First-principles data

[PBEsol] Au2In3Sb [P-4m2], Zn substituting for Au, 1 in 8: density of states within about 0.4 eV of the Fermi level = 0.371 states/eV per atom